Calculated properties

Crystal; Space group; Functional; Remark; Result
orthorhombic strontium bismuth niobium oxide; -; r2SCAN; -; "spontaneous polarization 54.5 μC cm⁻²; barrier height for polarisation switching, upper bound 7.6 meV atom⁻¹; upper limit on the depth of the polar energy well 7.6 meV atom⁻¹; upper limit of the intrinsic coercive field 2.5 MV/cm; nonpolar reference energy per atom above the polar state 7.6 meV atom⁻¹"
MgZn4O5; P3m1; r2SCAN; -; "spontaneous polarization 82.5 μC cm⁻²; barrier height for polarisation switching, upper bound 41.3 meV atom⁻¹; upper limit on the depth of the polar energy well 38.7 meV atom⁻¹; upper limit of the intrinsic coercive field 19.6 MV/cm; nonpolar reference energy per atom above the polar state 38.7 meV atom⁻¹"
Sr2ErCu2GaO7; Ima2; r2SCAN; 4f levels left out; "spontaneous polarization 23.1 μC cm⁻²; barrier height for polarisation switching, upper bound 42.1 meV atom⁻¹; upper limit on the depth of the polar energy well 42.1 meV atom⁻¹; upper limit of the intrinsic coercive field 35.6 MV/cm; nonpolar reference energy per atom above the polar state 42.1 meV atom⁻¹"
Mg2ZnSe2S; Cmc21; r2SCAN; -; "spontaneous polarization 52.8 μC cm⁻²; barrier height for polarisation switching, upper bound 90.8 meV atom⁻¹; upper limit on the depth of the polar energy well 90.8 meV atom⁻¹; upper limit of the intrinsic coercive field 23.0 MV/cm; nonpolar reference energy per atom above the polar state 90.8 meV atom⁻¹"
CaMnOSe; Cmc21; r2SCAN; -; "spontaneous polarization 21.6 μC cm⁻²; barrier height for polarisation switching, upper bound 49.1 meV atom⁻¹; upper limit on the depth of the polar energy well 49.1 meV atom⁻¹; upper limit of the intrinsic coercive field 35.6 MV/cm; nonpolar reference energy per atom above the polar state 49.1 meV atom⁻¹"
C4H9O3ReS; P212121; r2SCAN+rVV10; -; spontaneous polarization 0.0 μC cm⁻²
YBiFe2O6; R3; r2SCAN+U; -; "spontaneous polarization 77.9 μC cm⁻²; barrier height for polarisation switching, upper bound 35.8 meV atom⁻¹; upper limit on the depth of the polar energy well 35.8 meV atom⁻¹; upper limit of the intrinsic coercive field 9.5 MV/cm; nonpolar reference energy per atom above the polar state 35.8 meV atom⁻¹"
Ca2W3O8; Cm; r2SCAN+U; -; "spontaneous polarization 48.8 μC cm⁻²; barrier height for polarisation switching, upper bound 70.6 meV atom⁻¹; upper limit on the depth of the polar energy well 70.6 meV atom⁻¹; nonpolar reference energy per atom above the polar state 70.6 meV atom⁻¹"
Bi2CuFeO6; R3; r2SCAN+U; -; "spontaneous polarization 88.6 μC cm⁻²; barrier height for polarisation switching, upper bound 52.0 meV atom⁻¹; upper limit on the depth of the polar energy well 25.5 meV atom⁻¹; upper limit of the intrinsic coercive field 23.0 MV/cm; nonpolar reference energy per atom above the polar state 25.5 meV atom⁻¹"
Ca10V6O25; P-6; r2SCAN; -; spontaneous polarization 0.0 μC cm⁻²
Sr4SnSe5; I4; r2SCAN+rVV10; -; "spontaneous polarization 8.9 μC cm⁻²; barrier height for polarisation switching, upper bound 3.2 meV atom⁻¹; upper limit on the depth of the polar energy well 3.2 meV atom⁻¹; upper limit of the intrinsic coercive field 3.3 MV/cm; nonpolar reference energy per atom above the polar state 3.2 meV atom⁻¹"
ordered Mg0.5Cd0.5Te; Pmc21; r2SCAN+rVV10; -; "spontaneous polarization 43.9 μC cm⁻²; barrier height for polarisation switching, upper bound 119 meV atom⁻¹; upper limit on the depth of the polar energy well 119 meV atom⁻¹; upper limit of the intrinsic coercive field 29.3 MV/cm; nonpolar reference energy per atom above the polar state 119 meV atom⁻¹"
altaite (lead monotelluride); -; r2SCAN+rVV10; -; spontaneous polarization 0.0 μC cm⁻²
CaGa4S7; Pmn21; r2SCAN; -; "spontaneous polarization 33.5 μC cm⁻²; barrier height for polarisation switching, upper bound 102 meV atom⁻¹; upper limit on the depth of the polar energy well 102 meV atom⁻¹; upper limit of the intrinsic coercive field 53.5 MV/cm; nonpolar reference energy per atom above the polar state 102 meV atom⁻¹"
lead zirconium oxide; Pba2; r2SCAN; -; "spontaneous polarization 43.2 μC cm⁻²; barrier height for polarisation switching, upper bound 2.5 meV atom⁻¹; upper limit on the depth of the polar energy well 2.5 meV atom⁻¹; upper limit of the intrinsic coercive field 0.9 MV/cm; nonpolar reference energy per atom above the polar state 2.5 meV atom⁻¹"
hexagonal strontium monoaluminate; P63; r2SCAN; -; "spontaneous polarization 4.3 μC cm⁻²; barrier height for polarisation switching, upper bound 3.0 meV atom⁻¹; upper limit on the depth of the polar energy well 3.0 meV atom⁻¹; upper limit of the intrinsic coercive field 12.4 MV/cm; nonpolar reference energy per atom above the polar state 3.0 meV atom⁻¹"